Simulation summary

At the ωB97M-V//ωB97X-D3(BJ) level, the gas-phase abstraction Ir(cod)Cp + H → Ir(cyclo[CH2CH2CHCHCH2CHCHCH])Cp + H2 (cod: 1,5-cyclooctadiene) (remark: this method missed its lab check on transition metals' reaction enthalpies) shows a Δ_rH(298 K) of -46.7 kJ/mol, a ΔG_r at 1 bar and 100 °C of -57.3 kJ/mol, a ΔG_r at 1 bar and 200 °C of -60.5 kJ/mol, a ΔG_r at 1 bar and 300 °C of -63.8 kJ/mol and a ΔG_r at 1 bar and 400 °C of -67.1 kJ/mol.

According to r²SCAN-D4//ωB97X-D3(BJ), the gas-phase abstraction Al(CH3CH(CH3)O)(CH3)2 + CF3 → Al(CH3CH(CH3)O)(CH2)(CH3) + CHF3 has a Δ_rH(298 K) of -23.1 kJ/mol.

At the PW6B95-D3(BJ)//ωB97X-D3(BJ) level, the reaction VCl₄(g) + Si₂Cl₆(g) → V(SiCl₃)Cl₃(g) + SiCl₄(g) (remark: not checked against measurements) shows a Δ_rH(298 K) of 13.8 kJ/mol.

At the PBE0-D3(BJ)//ωB97X-D3(BJ) level, the gas-phase ligand exchange SnCl2 + GeH4 → SnHCl + GeH3Cl (remark: not checked against measurements) shows a Δ_rH(298 K) of 83.9 kJ/mol.

According to r²SCAN-D4//ωB97X-D3(BJ), the homogeneous gas-phase protolytic reaction between SiBr₄ and H₂O₂ producing SiBr₃OOH and HBr has a Δ_rH(298 K) of -15.9 kJ/mol.

According to CCSD(T)//ωB97X-D3(BJ), the homogeneous gas-phase protolytic reaction between MoH₃Cl₂ and H₂ producing MoH₄Cl and HCl (remark: the same calculation in ωB97M-V missed its lab check on transition metals' reaction enthalpies) has a Δ_rH(298 K) of 145.8 kJ/mol.

According to CCSD(T)//ωB97X-D3(BJ), the homogeneous gas-phase protolytic reaction between YCl₃ and H₂O₂ producing Y(OOH)Cl₂ and HCl (remark: the same calculation in ωB97M-V missed its lab check on transition metals' reaction enthalpies) has a Δ_rH(298 K) of -3.6 kJ/mol.

At the r²SCAN-D4//ωB97X-D3(BJ) level, the homogeneous gas-phase protolytic reaction between Hf(CH₃O)₄ and CH₃CH₂OH producing Hf(CH₃CH₂O)(CH₃O)₃ and CH₃OH (remark: the same calculation in ωB97M-V missed its lab check on transition metals' reaction enthalpies) shows a Δ_rH(298 K) of -0.5 kJ/mol.

According to PW6B95-D3(BJ)//ωB97X-D3(BJ), the gas-phase reaction between RuH₂(PF₃)₄ and NH₂ yielding RuH(PF₃)₄ and NH₃ by abstraction (remark: the same calculation in ωB97M-V missed its lab check on transition metals' reaction enthalpies) has a Δ_rH(298 K) of -133.1 kJ/mol.

At the PW6B95-D3(BJ)//ωB97X-D3(BJ) level, the gas-phase protolysis IrCl3 + H2O2 → Ir(OOH)Cl2 + HCl (remark: the same calculation in ωB97M-V missed its lab check on transition metals' reaction enthalpies; a ground state's spin is unsure; strong spin-orbit coupling is left out) shows a Δ_rH(298 K) of 11.0 kJ/mol.

At the r²SCAN-D4//ωB97X-D3(BJ) level, the metathesis reaction SiHCl₃ + In(CH₃)₃ → SiHCl₂CH₃ + In(CH₃)₂Cl in the gas phase (remark: not checked against measurements) shows a Δ_rH(298 K) of -87.6 kJ/mol.

At the PW6B95-D3(BJ)//ωB97X-D3(BJ) level, the homogeneous gas-phase protolytic reaction between BBrI₂ and HI producing BI₃ and HBr shows a Δ_rH(298 K) of 13.2 kJ/mol.

According to r²SCAN-D4//ωB97X-D3(BJ), the gas-phase protolysis TaCp(CO)4 + CH₃OH → Ta(CH₃O)(CO)₄ + CpH (remark: the same calculation in ωB97M-V missed its lab check on transition metals' reaction enthalpies) has a Δ_rH(298 K) of 94.3 kJ/mol.

According to PW6B95-D3(BJ)//ωB97X-D3(BJ), the gas-phase abstraction RhH(PF3)4 + NH2 → Rh(PF3)4 + NH3 (remark: the same calculation in ωB97M-V missed its lab check on transition metals' reaction enthalpies) has a Δ_rH(298 K) of -135.2 kJ/mol.

According to PW6B95-D3(BJ)//ωB97X-D3(BJ), the gas-phase ligand exchange MgCp2 + AlH3 → MgHCp + AlH2Cp (remark: not checked against measurements) has a Δ_rH(298 K) of 48.0 kJ/mol.

At the PBE0-D3(BJ)//ωB97X-D3(BJ) level, the gas-phase ligand exchange TiH2CpCl + SiH4 → TiH3Cp + SiH3Cl (remark: not checked against measurements) shows a Δ_rH(298 K) of 132.6 kJ/mol.

At the PW6B95-D3(BJ)//ωB97X-D3(BJ) level, the gas-phase oxygen transfer Rh(MeCp) + N2O → RhO(MeCp) + N2 (remark: the same calculation in ωB97M-V missed its lab check on transition metals' reaction enthalpies) shows a Δ_rH(298 K) of -251.2 kJ/mol.

At the PW6B95-D3(BJ)//ωB97X-D3(BJ) level, the gas-phase abstraction Ru(MeCp)2 + Cl → Ru(cyclo[C(CH2)CHCHCHCH])(MeCp) + HCl (remark: the same calculation in ωB97M-V missed its lab check on transition metals' reaction enthalpies) shows a Δ_rH(298 K) of -47.0 kJ/mol.

According to PW6B95-D3(BJ)//ωB97X-D3(BJ), the homogeneous gas-phase protolytic reaction between B(CH₃)₃ and HI producing BI(CH₃)₂ and CH₄ has a Δ_rH(298 K) of -74.2 kJ/mol.

According to PBE0-D3(BJ)//ωB97X-D3(BJ), the homogeneous gas-phase protolytic reaction between Sn(NH₂)₂Cl₂ and NH₃ producing Sn(NH₂)₃Cl and HCl has a Δ_rH(298 K) of 83.8 kJ/mol.

At the PW6B95-D3(BJ)//ωB97X-D3(BJ) level, the gas-phase abstraction Hf(CH3O)4 + F → Hf(CH3O)3(HCHO) + HF (remark: the same calculation in ωB97M-V missed its lab check on transition metals' reaction enthalpies) shows a Δ_rH(298 K) of -170.9 kJ/mol.

According to PW6B95-D3(BJ)//ωB97X-D3(BJ), the insertion reaction TaCl₅ + GeH₂ → Ta(GeH₂Cl)Cl₄ in the gas phase (remark: the same calculation in ωB97M-V missed its lab check on transition metals' reaction enthalpies; the bond is only partly broken in the product) has a Δ_rH(298 K) of -148.0 kJ/mol.

At the PW6B95-D3(BJ)//ωB97X-D3(BJ) level, the gas-phase metathesis reaction Hf(N(CH₃)₂)4 + SiH(CH₃)₃ ⟶ HfH(N(CH₃)₂)3 + Si(CH₃)₃(N(CH₃)₂) (remark: not checked against measurements) shows a Δ_rH(298 K) of 39.5 kJ/mol.

According to PBE0-D3(BJ)//ωB97X-D3(BJ), the gas-phase abstraction Rh(EtCp)(cod) + CH3 → Rh(cyclo[C(CHCH3)CHCHCHCH])(cod) + CH4 (cod: 1,5-cyclooctadiene) (remark: the same calculation in ωB97M-V missed its lab check on transition metals' reaction enthalpies) has a Δ_rH(298 K) of -73.2 kJ/mol.

According to ωB97M-V//ωB97X-D3(BJ), the gas-phase ligand scrambling SiH₂(CH₃)₂ + SiH₄ → 2 SiH₃CH₃ (remark: not checked against measurements) has a Δ_rH(298 K) of 2.6 kJ/mol, a ΔG_r at 1 bar and 100 °C of -0.8 kJ/mol, a ΔG_r at 1 bar and 200 °C of -1.8 kJ/mol, a ΔG_r at 1 bar and 300 °C of -2.7 kJ/mol and a ΔG_r at 1 bar and 400 °C of -3.6 kJ/mol.

At the r²SCAN-D4//ωB97X-D3(BJ) level, the gas-phase ligand exchange Rh(acac)(cod) + SiH(CH3)3 → RhH(cod) + Si(CH3)3(OC(CH3)(CHC(CH3)(O))) (acac: acetylacetonate, cod: 1,5-cyclooctadiene) (remark: not checked against measurements) shows a Δ_rH(298 K) of 140.3 kJ/mol.

At the PBE0-D3(BJ)//ωB97X-D3(BJ) level, the gas-phase ligand exchange Sc(N(CH3)2)3 + AlCl3 → Sc(N(CH3)2)2Cl + Al(N(CH3)2)Cl2 (remark: not checked against measurements) shows a Δ_rH(298 K) of -77.6 kJ/mol.

According to r²SCAN-D4//ωB97X-D3(BJ), the reaction of Sc(N(CH₃)₂)3 with BH₃ in the gas phase to give ScH(N(CH₃)₂)2 and BH₂N(CH₃)₂ (remark: not checked against measurements) has a Δ_rH(298 K) of -67.7 kJ/mol.

According to PW6B95-D3(BJ)//ωB97X-D3(BJ), the gas-phase abstraction Sc(MeCp)3 + OH → Sc(cyclo[C(CH2)CHCHCHCH])(MeCp)2 + H2O (remark: the same calculation in ωB97M-V missed its lab check on transition metals' reaction enthalpies) has a Δ_rH(298 K) of -140.3 kJ/mol.

According to PBE0-D3(BJ)//ωB97X-D3(BJ), the gas-phase insertion PtCl2(CO)2 + GeH2 → Pt(GeH2Cl)Cl(CO)2 (remark: the same calculation in ωB97M-V missed its lab check on transition metals' reaction enthalpies) has a Δ_rH(298 K) of -274.9 kJ/mol.

According to CCSD(T)//ωB97X-D3(BJ), the gas-phase ligand exchange Pt(CH2CHCH2)2 + Ga(CH3)3 → Pt(CH2CHCH2)(CH3) + Ga(CH2CHCH2)(CH3)2 (remark: not checked against measurements) has a Δ_rH(298 K) of 125.0 kJ/mol.

At the PBE0-D3(BJ)//ωB97X-D3(BJ) level, the bimolecular oxidative-addition reaction between Rh(CH₂CHCH₂)(CO)(g) and GeH₄(g) producing RhH(CH₂CHCH₂)(GeH₃)(CO)(g) (remark: the same calculation in ωB97M-V missed its lab check on transition metals' reaction enthalpies; the bond is only partly broken in the product) shows a Δ_rH(298 K) of -127.8 kJ/mol.